| compound | space group | case | theory | calculated band gap [eV] | measured |
|---|---|---|---|---|---|
| CaO | - | - | r2SCAN-L | 3.87 | band gap 6.9 eV (direct, optical) |
| K<sub>3</sub>NaN<sub>4</sub>Cl<sub>2</sub> | Cm | - | r²SCAN | 0.00 | - |
| Tl<sub>2</sub>CdZnF<sub>6</sub> | P4/mmm | +2.4% biaxial strain in the (001) plane | HSE | 5.03 | - |
| SrAg<sub>2</sub>Se<sub>2</sub> | I4/mmm | - | HSE | 1.22 | - |